Computed values

When Al4Co5Fe [No. 166] is calculated with r2SCAN, with independent particles, the extinction coefficient κ of the film at a wavelength of 365 nm is 2.04 and the film RI at 365 nm is 2.09.
When AuSe2 [No. 11] is calculated with HSE06 hybrid DFT, the ΔE_f is 0.0 eV/atom.
We ran Boltzmann transport with scattering in proportion to the density of states (r2SCAN's bands fitted to HSE06's, with spin-orbit coupling) on As4BeSi2Zn [No. 82] (temperature: 600, bands: hse06, doping: 19) and found that its thermoelectric power for 10¹⁹ electrons/cm³ at 600 K in the DOS scattering model is -341 μV/K and its Seebeck coefficient α at n_h = 10¹⁹ cm⁻³ and T = 600 K with relaxation time τ ∝ 1/DOS is 293 μV/K.
When BaO8P2Sr2 [No. 160] is calculated with r2SCAN meta-GGA, the crystallographic density D_x is 4.73 g/cm3, the energy relative to competing phases is 16 meV atom⁻¹ and the cohesive energy is 5.84 eV/atom.
We ran HSE06 with independent particles, at long wavelengths on Ag2CdSSiTe3 [No. 8] and found that its zero-frequency IPA birefringence from the HSE06 band structure is 0.113 and its HSE06 independent-particle refractive index in the long-wavelength limit is 2.71.
When CsMgO4P [No. 62] is calculated with r2SCAN meta-GGA, the magnetic moment per atom is 0.0 μ_B/atom.
We ran HSE06 hybrid DFT on CdLi2MgP2 [No. 115] and found that its calculated energy gap is 2.1 eV.
When SbSe4Te [No. 10] is calculated with vdW-DF-cx, the ΔE_f is -0.1 eV/atom.
When IrKSe2 [No. 166] (temperature: 300) is calculated with r2SCAN meta-GGA, the lattice contribution to the c-axis thermal conductivity at 300 K from Boltzmann transport theory at the r2SCAN level is 2.16 W/m·K.
When Sc4SnGe2O12 [P-1] (temperature: 300, grain: 20) is calculated with Boltzmann equation in PET-MAD, on a structure that the potential relaxed and DFT didn't, the average phonon thermal conductivity at 300 K from Boltzmann transport with an ML potential is 3.24 W/m·K, the maximum directional lattice thermal conductivity κ_lat at T = 300 K (BTE with MLIP force constants) is 3.98 W/m·K, the lowest directional lattice thermal conductivity at 300 K from the Boltzmann transport equation with a machine-learning interatomic potential is 2.75 W/m·K, the max-to-min anisotropy ratio of the phonon thermal conductivity at 300 K from BTE calculations with a machine-learned force field is 1.45, the MLIP-BTE average κ_lat at 300 K with no isotope scattering is 3.25 W/m·K and the average phonon broadening relative to mode frequency at 300 K from the BTE with a machine-learning force field is 3.51 %.
We ran r2SCAN+rVV10 on the (0001) facet of Sn3Ti5 [No. 193] and found that its workfunction is 3.6 eV.
When wurtzite AlN [P63mc] is calculated with an optimally tuned hybrid (PBE-based), the calculated lowest direct band gap minus fundamental band gap from the optimally tuned hybrid is 0.00 eV, the tuned amount of Fock exchange in the short range is 30.1 % and the quadratic spread of the Wannier function used to tune the functional is 1.29 Å².
We ran r2SCAN meta-GGA on Cr3Si2V3 [No. 155] and found that its crystallographic density D_x is 6.35 g/cm3, its energy relative to competing phases is 5 meV atom⁻¹, its cohesive energy is 4.62 eV/atom and its DOS(E_F) is 0.43 per eV per atom.
We ran r2SCAN meta-GGA on the (011) facet of Er2Ga5Pd3 [No. 36] and found that its surface energy is 1.3 J/m^2.
We ran HSE06 hybrid DFT on half-Heusler PdSnTi and found that its calculated direct band gap is 1.65 eV and its calculated band-gap energy (incl. SOC) is 0.71 eV.
When Ag2CuO4P [No. 1] is calculated with self-consistent phonons (a learned potential corrected by r2SCAN, on DFT's structure as the potential relaxed it when warm), the onset temperature of phonon stability (SCPH, ML potential corrected to r²SCAN) is 0.0 K, the SCPH anharmonicity σ at T = 300 K excluding zero-point fluctuations (interatomic potential corrected to the r2SCAN level) is 0.27, the static frequency of the softest cell-doubling mode at 300 K (SCPH, r2SCAN-corrected potential) is 25 1/cm, the static SCPH frequency of the lowest zone-center optical mode at 300 K using an r2SCAN-corrected MLIP is 53 1/cm, the lowest optical ω_static(Γ), if polar (SCPH, 300 K, r2SCAN-corrected MLP) is 53 1/cm and the minimum static SCPH frequency in the supercell at 300 K with a machine-learned potential corrected to r2SCAN is 25 1/cm.